{"compound": "ordered Hf₀.₅Zr₀.₅O₂", "space_group": "P1̄", "system": "hafnium 4f7/2 core state", "method": "HSE06", "BE relative to the VBM [eV]": 13.60}
{"compound": "AlCuSe₄Sn", "space_group": "I4̄", "method": "r²SCAN+rVV10 and r²SCAN", "remark": "signs depend on the cell's orientation", "d14 coefficient [pC/N]": 4.4, "d15 coefficient [pC/N]": 2.8, "d31 coefficient [pC/N]": 1.4, "d36 coefficient [pC/N]": 4.4}